AgHg2GaS4 in I-42m, (001) surface, ending in half a plane of Hg over 2 S, from the bulk band edges; HSE; electron affinity: 4.8 eV
B1 N1, As_i diffusion, zinc-blende, q = -1; RPA+ on HSE06's orbitals (remark: this method missed its lab check); migration energy for three-dimensional diffusion: 6.87 eV